Computed values

1. NaAg3Sb4Se7S (No. 160): DFT-PBEsol enthalpy of mixing ΔH_mix from the R3m end members Ag4Sb4Se7S and Na4Sb4Se7S 12.69 meV atom⁻¹